First-principles data

MgSeO3·H2O in P1, triclinic / r2SCAN+U / E_form -1.59 eV/atom
Ca1 O6 Te1 Zr1 in P321, trigonal / r2SCAN / volumetric mass density 5.11 g/cm³ / energy above the lowest-energy combination of other phases 33 meV/atom / atomization energy per atom 5.53 eV/atom
Cr2 I12 V3 in C2/m, monoclinic, transition: Curie / r2SCAN+rVV10 fit to orders, mean field / mean-field Curie temperature from energy mapping 135 K
B1 Li1 O8 S2 in P-4, tetragonal / r2SCAN / volumetric mass density 2.48 g/cm³ / energy above the lowest-energy combination of other phases 23 meV/atom / atomization energy per atom 4.78 eV/atom
Ir1 Li1 Sn4 in I4/mcm, tetragonal / r2SCAN / volumetric mass density 8.96 g/cm³ / energy above the lowest-energy combination of other phases -23 meV/atom / atomization energy per atom 3.91 eV/atom / total density of states (TDOS) at EF 0.20 per eV per atom
In2 S1 Se2 in R3m, rhombohedral / HSE06 / calculated band gap 1.60 eV
Lu1 Na1 O6 Si2 in C2/c, monoclinic / DD-r2SCANH with spin-orbit coupling / DD-r²SCANH direct–fundamental gap difference Eg,dir − Eg 0.00 eV
B2 Sb1 Ti2 in P-6m2, hexagonal / PBE / shear modulus 85 GPa / Young's modulus of elasticity 217 GPa